Task: estimate the r2SCAN meta-GGA result for ScO (space group P6_3/mmc, no. 194).
Answer: bulk modulus B0 191 GPa

Q: What does r2SCAN meta-GGA give for SrTi2As2O (space group P4/mmm, no. 123)?
A: The rigidity modulus is 28.6 GPa, the E is 76.5 GPa, the transverse contraction ratio is 0.34, the density ρ is 5.05 g/cm3, the bulk modulus of elasticity is 69.0 GPa and the elastic anisotropy index Aᵁ is 4.1.

Q: What does r2SCAN meta-GGA give for La3Ag2In2 (space group C2/m, no. 12)?
A: The electronic density of states at the Fermi level N(EF) is 0.62 per eV per atom.

Q: What does r²SCAN+rVV10 give for Ca3BiP (space group Pnma)?
A: The energy above the hull (EAH) is 0.0 meV atom⁻¹, the atomisation energy per atom is 3.77 eV atom⁻¹, the density ρ is 3.86 g/cm3 and the formation energy with SOC is -1.211 eV atom⁻¹.

Task: estimate the r²SCAN+rVV10 result for Y6NiI10 (space group P-1).
Answer: band gap pressure coefficient -95.3 meV/GPa, calculated volume deformation potential of the band gap aV 2.07 eV, calculated dE_g^dir/d ln V 2.08 eV and bulk modulus of elasticity 21.8 GPa

Q: What does r²SCAN+U give for Na2Mn(CO3)2 (space group R-3, no. 148)?
A: The mean Mn spin magnetic moment including the spin polarization it induces is 5 μ_B.

Q: What does r2SCAN meta-GGA give for Sc6Ni2Ge (space group Immm)?
A: The NN Ni–Ni separation is 2.42 Å, the shortest Sc–Ni bond length is 2.50 Å and the shortest Sc–Ge bond length is 2.78 Å.

Q: What does r²SCAN+rVV10 give for NaNbTe2 (space group P6_3/mmc, no. 194)?
A: The average electron effective mass is 0.56 m_0.

Q: What does r2SCAN meta-GGA give for Ba2MgNiIn6 (space group R-3m)?
A: The ωp is 3.11 eV, the root mean square (RMS) electron velocity on the Fermi surface is 5.00 ×10⁵ m/s, the figure of merit ρ0λ is 27.6 ×10⁻¹⁶ Ω m², the minimum plasma frequency is 2.68 eV, the Drude plasma energy (maximum over directions) is 3.30 eV and the product of resistivity and electron mean free path along the most favourable axis is 24.7 ×10⁻¹⁶ Ω m².

Task: estimate the r2SCAN meta-GGA result for Fe6Rh5Pt (space group P2/m, no. 10).
Answer: saturation magnetization 1.84 T and spin polarization at EF -72 %

Q: What does r2SCAN meta-GGA give for LaY3Ru (space group Cm, no. 8)?
A: The ωp is 1.70 eV, the root mean square (RMS) electron velocity on the Fermi surface is 1.96 ×10⁵ m/s, the figure of merit ρ0λ is 37.3 ×10⁻¹⁶ Ω m², the minimum plasma frequency is 1.39 eV, the Drude plasma energy (maximum over directions) is 2.01 eV and the product of resistivity and electron mean free path along the most favourable axis is 28.2 ×10⁻¹⁶ Ω m².

Q: What does r2SCAN meta-GGA give for CaScPt2Zn (space group I-4m2, no. 119)?
A: The volume is 20.1 Å³ per atom.

Q: What does r²SCAN+rVV10 give for AuTeI (space group P2_1/c, no. 14)?
A: The enthalpy of formation is -0.13 eV atom⁻¹.

Task: estimate the r2SCAN meta-GGA result for TaCuAl2 (space group P4/mmm, no. 123).
Answer: volume 14.7 Å³ per atom

Q: What does r2SCAN meta-GGA give for NaAgTcCl6 (space group P-31c, no. 163)?
A: The volume is 23.9 Å³ per atom.

Q: What does r2SCAN meta-GGA give for CrCoAl5 (space group P4/mmm, no. 123)?
A: The reflectance trough wavelength is 550 nm and the minimum reflectance of the dip is 46 %.